Calculated properties

1. interstitial hydrogen in amorphous indium hafnium zinc oxide (In:Hf:Zn = 3:1:2): r2SCAN meta-GGA (remark: a learned potential made the glass; not checked against measurements; leaves out levels buried in the valence band; some of its traps are shallow in r2SCAN, and may ionise in a larger cell) standard deviation over sites of the filled Kohn-Sham defect level (charge -1, as a hydroxyl beside two trapped electrons) 0.32 eV